Calculated properties

TaNbSn$_{2}$S$_{4}$Se$_{4}$ (No. 2)
functional: HSE06+D3(BJ)
remark: doubtful: the cell and its end members may not have kept one structure
energy of mixing from NbSnS2Se2 and TaSnS2Se2 in the C2/m structure: -1.413 meV/atom